Calculated properties

formula, system, functional, remark, principal component of A(¹⁷⁷Hf) with the smallest absolute value [MHz], principal component of A(¹⁷⁷Hf) with the second-largest magnitude [MHz], ¹⁷⁷Hf principal hyperfine coupling constant (largest in magnitude) [MHz]
monoclinic hafnium oxide, "Va_{O}-Ba_{Hf}, charge -3, spin 1/2, on the O site with 3 Hf at a mean 2.08 Å, about C1 symmetry, nucleus: Hf with 6 O at 2.15 to 2.41 Å, with the most spin", HSE06, "hardly checked against measurements for such a metal; the orbital term is left out, and may be large; the isotropic part lacks core polarization", 118, 140, 153